DFT results

crystal, symmetry, case, method, remark, result
CFBr₂⁻ formation by electron attachment to gas-phase CHFBr₂ with loss of a neutral hydrogen atom, -, -, CCSD(T)//ωB97X-D3(BJ), not checked against measurements, thermochemical threshold energy at 0 K 1.74 eV
"TaN(100) (cubic, clean, distorted)", -, "C atom (bonded to H, 2 C and Hf; one of 5 alike) of intact adsorbed HfCp(NMe2)3, coverage 0.65 per nm²", r2SCAN ΔSCF on r2SCAN+rVV10 geometries, "not checked against measurements; the thin slab distorts; the surface is metastable, as it has a lower form; the slab is probably too thin, so it may be 0.4 eV off; a bond of the surface opens", "initial-state part of the C 1s shift (relative to C bonded to H, 2 C and Hf in gaseous HfCp(NMe2)3, after adding the adsorbate-free surface's work function) 0.32 eV"
the reaction Hf(HN(CH3)2)(N(CH3)2)(NH)* → Hf(N(CH3)2)(NH)* + HN(CH3)2* on Hf/N-terminated HfN(100), -, -, rev-vdW-DF2, this method missed its lab check; the program warned about an electronic state, activation barrier from the adsorbed reactant 0.79 eV
germanium, -, "V(Ge) defect, net spin 0 μB at charge 0 and 1 μB at charge -1", HSE06, the spin is unsure, mass-weighted displacement ΔQ between the charge states (0/-1) 2.39 amu^½ Å; largest displacement of an atom between the charge states (0/-1) 0.11 Å
unsupported 8-cation-layer ZrO₂ (-101) slab cleaved from the monoclinic P21/c phase, -, with 3 H2O taken up on each face per 35 Å² cell, r2SCAN on r2SCAN+rVV10 geometries, the same calculation in r2SCAN+rVV10 missed its lab check, "surface energy (mean of both faces, relative to the crystal and free H2O at 0 K) -0.32 J/m²; energy change from the bare film (per H2O taken up, negative if favorable) -1.317 eV"
the gas-phase dissociative ionization e⁻ + ZnFBr → ZnF⁺ + Br + 2 e⁻, -, -, CCSD(T)//ωB97X-D3(BJ), not checked against measurements, thermochemical threshold energy at 0 K 13.25 eV
the gas-phase dissociative ionization e⁻ + Sn(OH)4 → Sn(OH)3⁺ + OH + 2 e⁻, -, -, PBE0-D3(BJ)//ωB97X-D3(BJ), not checked against measurements, thermochemical threshold energy at 0 K 11.66 eV
amorphous Ga-Zn oxide (Ga:Zn = 1:2), -, "O atom (bonded to 1 Ga and 3 Zn at 1.85 to 2.06 Å), defect-free, quenched sample 2", LAK on r2SCAN geometries, such values missed their lab check; a learned potential made the glass, quadrupole coupling C_Q of ¹⁷O -3.65 MHz
aqueous [CrF4(H2O)2]⁻, -, "octahedral, quartet", B3LYP-D4/C-PCM with 12 explicit outer waters, -, mean bond length from Cr to F 1.914 Å; mean bond length from Cr to water 2.040 Å; number of hydrogen bonds donated to the outer waters 4; number of hydrogen bonds accepted from the outer waters 7
Al8Mo3, C2/m, -, PBEsol + Boltzmann transport, "the same calculation in r2SCAN missed its lab check; it has a gap in HSE06, so may be no metal", "phonon-limited resistivity at 673 K (xx, along a) 313 μΩ cm; phonon-limited resistivity at 673 K (yy, along b) 652 μΩ cm; phonon-limited resistivity at 673 K (zz) 370 μΩ cm; phonon-limited resistivity at 673 K (xz) -97.1 μΩ cm; phonon-limited resistivity at 673 K (averaged over directions) 377 μΩ cm"
F-43m InAs host with tellurium incorporated at 1.56% of the arsenic lattice positions (2.8×10²⁰ cm⁻³), -, "periodic array of neutral dopants, at the undoped r2SCAN+rVV10 lattice, no spin-orbit coupling", LAK on r2SCAN geometries, not checked against measurements, Fermi level above the conduction band edge (undoped host with as many electrons in rigid bands) 1.073 eV; density of states at the Fermi level (undoped host with as many electrons in rigid bands) 1.8e+21 per eV per cm³
OH-terminated amorphous SiO₂ (4.1 OH nm⁻²), -, "etch step (*O)SiF3 + H2O(g) + H2O(g) → *OH + H2O(g) + SiF3(OH)(g) (H2O breaking the last Si-O back bond, with a second H2O as the proton's relay; once the site has reacted with 2 HF), at the Si that starts bonded to F at 1.56, F at 1.57, F at 1.57 and O at 1.60 Å, whose 1.60 Å bond breaks, 1.45 nm² cell", r2SCAN+rVV10, "this method missed its lab check on barriers; one patch of a glass that a learned potential made; one site of one small amorphous model; the surface is metastable, as it has a lower form", "activation barrier (from the adsorbed state) 0.72 eV; transition-state energy (relative to the separated reactants) -0.62 eV; reverse barrier (from the adsorbed products) 0.27 eV; overall barrier (largest rise from any state to a later one, desorption included) 1.49 eV"
C(CH₃)CH₂CH₂CH₂CH ring adsorbed on Al/Sc-terminated Al₃Sc(111), -, -, r2SCAN+rVV10//rev-vdW-DF2, the same calculation in rev-vdW-DF2 missed its lab check on binding energies, harmonic free energy of adsorption at 10 Pa (200 °C) 0.57 eV; harmonic free energy of adsorption at 10 Pa (300 °C) 0.82 eV; harmonic free energy of adsorption at 10 Pa (400 °C) 1.07 eV
amorphous oxide with a metal composition of In:Ga:Zn = 5:1:3, -, "O atom (bonded to 4 Zn; 3.67 Å from the defect) at interstitial H (charge -1; as a hydroxyl; nearest metals Zn at 2.4 Å, Zn at 2.5 Å, In at 2.5 Å, In at 2.9 Å and In at 3.3 Å)", r2SCAN, "such values missed their lab check; a learned potential made the glass; it may ionize in a larger cell; metals trap two of the electrons, and in HSE06 such forms are almost never as stable as charge +1; includes a lasting rearrangement of the glass", quadrupole coupling C_Q of ¹⁷O 1.79 MHz; field-gradient asymmetry η 0.79
F-43m InAs host with cadmium incorporated at 3.12% of the indium lattice positions (5.6×10²⁰ cm⁻³), -, "periodic array of neutral dopants, at the undoped r2SCAN+rVV10 lattice, no spin-orbit coupling", HSE06 on r2SCAN geometries, not checked against measurements, "dopant scattering potential for holes (rms matrix element times cell volume, between states 0.52 Å⁻¹ apart and 0.24 eV from the band edge) 50 eV Å³"
CH₃C(CH)NCCHN adsorbed on the Co/Si termination of CoSi(100), -, -, optB88-vdW//rev-vdW-DF2, the same calculation in rev-vdW-DF2 missed its lab check, "formation energy (against CH4(g), NH3(g) and H2(g)) 6.32 eV"